Simulation summary

1. monoclinic zirconium oxide, Cl_O-N_O complex, charge -1, spin 1/2, on the O site with 4 Zr at a mean 2.21 Å and the O site with 3 Zr at a mean 2.09 Å, about C1 symmetry, nucleus: Zr with 6 O at 2.10 to 2.28 Å and 1 Cl at 2.42 Å, with the most spin: r²SCAN on HSE06 geometries (remark: hardly checked against measurements for such a metal; much of the isotropic part may be the PAW potential's error; the isotropic part is numerically unsure by about 3 MHz; the orbital term is left out, and may be large; the isotropic part lacks core polarization; in a test radical the isotropic part was over 25% off the all-electron value) ⁹¹Zr Fermi contact term A_iso 47.6 MHz
2. splitting of surface-bound CH3CH(CH3)NH2 into surface-bound CH3CH(CH3)NH and one hydrogen adatom on the nickel/silicon-terminated (010) face of NiSi (b the shortest axis, c the longest): rev-vdW-DF2 length of the breaking N-H bond in the transition state 1.49 angstrom, ν_imag of the transition state (magnitude, slab frozen) 1207 cm-1, net Bader charge on the adsorbate in the activated complex -0.63 e, ZPVE correction to the forward barrier height -0.20 eV